DFT results

According to HSE06, the Ni<sub>Zn</sub> defect in zincite (zinc oxide) (charge +1, spin 3/2, about C3v symmetry, nucleus: Zn with 4 O at 1.96 to 2.03 Å, 3.22 Å from the atom with the most spin, mean of 3 alike) (remark: the isotropic part lacks core polarization) has an isotropic ⁶⁷Zn hyperfine coupling a of -0.92 MHz and an axial ⁶⁷Zn hyperfine coupling b (A∥ = a + 2b) of 0.24 MHz.

At the HSE06 level, the V<sub>Ga</sub>–H<sub>i</sub> center in IGZO (P2/m, monoclinic) (Ga and Zn ordered in rows, charge -1, spin 1/2, about C1 symmetry, nucleus: Zn with 4 O at 1.91 to 2.00 Å, 2.3 Å from the atom with the most spin) (remark: this charge is never the stable one; the isotropic part lacks core polarization) shows an isotropic ⁶⁷Zn hyperfine coupling a of -29.6 MHz and an axial ⁶⁷Zn hyperfine coupling b (A∥ = a + 2b) of 3.60 MHz.